| Formula | Symmetry | Method | Remark | Result |
|---|---|---|---|---|
| Fr2AsOClF4 | #107 | r²SCAN+D3(BJ) | doubtful | hole mass (harmonic mean over directions) 5.090 m_e |
| Sr4N2HBr | #166 | MS1 | doubtful | hole mass (harmonic mean over directions) 5.060 m_e |
| ZnAuCsSe2 | #67 | PBEsol | - | hole mass (harmonic mean over directions) 0.614 m_e; shear modulus (Hill average) 9.69 GPa; Young's modulus (Hill average) 25.48 GPa; Poisson's ratio (Hill average) 0.315; longitudinal speed of sound in a polycrystal 2.336 km/s |
| Hg2SnSiP4 | I-4 | r²SCAN | - | hole mass (harmonic mean over directions) 0.185 m_e |
| ordered Cs2Mo0.5W0.5O2S2 | #5 | r²SCAN | doubtful | hole mass (harmonic mean over directions) 2.628 m_e |
| BiAlGaSb | #9 | r²SCAN | doubtful: the gap is so narrow that the bands may be inverted | hole mass (harmonic mean over directions) 0.038 m_e |
| CdZn3Se2STe | Cm | rev-vdW-DF2 | - | hole mass (harmonic mean over directions) 0.199 m_e |
| PtSnHfSe3S3 | #1 | vdW-DF-cx | - | hole mass (harmonic mean over directions) 0.514 m_e |